Computed values

Task: estimate the rVV10 result for Ga₇AlTe₃Se₅ [P3m1].
Answer: elastic constant C33 36.23 GPa, elastic constant C44 8.34 GPa and Poisson's ratio (Hill average) 0.270

Task: estimate the PBEsol result for a (100) film of VPd2 (about 12 Å thick, with Pt for the outermost Pd).
Answer: density of states within about 0.2 eV of the Fermi level 0.966 states/eV per atom

Q: What does SevenNet-l3i5 (machine-learned potential) give for the (100) surface of Cr8N [P42/mnm] (4.1 Å film)?
A: The surface energy is 3.51 J/m2.

Q: What does LDA give for CoAlCl₆ [C2] (remark: doubtful)?
A: The electron effective mass is 4.70 m_e.

Task: estimate the MS0 result for L12 zirconium trialuminide [Pm3̄m].
Answer: density of states within about 0.4 eV of the Fermi level 0.410 states/eV per atom

Q: What does PBEsol give for CrAl(010) [Pnma] (4.1 Å thick) (remark: doubtful)?
A: The mean distance to the nearest neighbour is 2.381 Å, the distance between the film's outermost nuclei is 2.653 Å and the shortest distance between two atoms is 2.205 Å.

Task: estimate the r²SCAN result for neutral Ge on the Ca site (GeCa) in Ca₃AuAl₃Ge₂ [P31m] (27 atoms per supercell).
Answer: density of states within about 0.4 eV of the Fermi level 0.180 states/eV per atom

Task: estimate the PBEsol result for AgAuS₂ [C2/m].
Answer: elastic Debye temperature 165.5 K

Q: What does r²SCAN+D3(BJ)-ATM+SOC give for SrLa₂Ag [P4mm]?
A: The density of states within about 0.2 eV of the Fermi level is 1.221 states/eV per atom.

Task: estimate the HSE06 result for Sr₃Ru₄Sn₄ [I4̄3m].
Answer: formation energy -0.37 eV/atom

Task: estimate the HSE06 result for Se substituting for Sb (site 1 of 8) in In3Ga4AlSb8 [Pm] (1 in 16).
Answer: calculated gap between filled and empty levels 0.000 eV

Task: estimate the PBEsol result for a (101̄0) thin film of CoAuSn₄ (around 8 Å thick, {211} surface in the parent cubic setting, substitutional Bi on the outermost Sn sites) (remark: doubtful: a label or description may not fit the structure that was computed).
Answer: density of states within about 0.2 eV of the Fermi level 0.529 states/eV per atom